Simulation summary

Formula, Space group, Theory, Reflectivity at 450 nm [%], Reflectivity at 550 nm [%], Reflectivity at 633 nm [%], Reflectivity at 650 nm [%]
LaAu2Al3, P6/mmm, r²SCAN, 58, 63, 57, 58
Y3In5, Cmcm, r²SCAN, 52, 53, 56, 56
Cr2MnGeN, I4/mcm, r²SCAN, 47, 48, 49, 49
Ag5Al4, I4/mmm, r²SCAN, 67, 67, 74, 75
HfZr2Rh2PdAl3, Amm2, r²SCAN, 52, 58, 57, 57
AgScTe2O8, Cmmm, r²SCAN, 14, 14, 16, 16
CaMg2Au2, I4/mmm, r²SCAN, 71, 77, 73, 72
Pt2AgGa2, P4/mbm, r²SCAN, 47, 52, 56, 56
BaAgAs, P-6m2, r²SCAN+rVV10, 37, 52, 43, 42
ytterbium dialuminide, Fd-3m, r²SCAN, 63, 55, 55, 55
Ba2SnGe, P2_1/m, r²SCAN, 46, 41, 42, 41
Sc2HfZn8, C2/m, r²SCAN, 54, 55, 55, 56
Zr4N3, I4/mmm, r²SCAN, 55, 52, 57, 58
Ca6Au5Ga, Immm, r²SCAN, 31, 61, 78, 80
AgZn6In, Pmm2, r²SCAN, 85, 84, 82, 82
platinum(IV) selenide, Cmcm, r²SCAN, 60, 61, 63, 63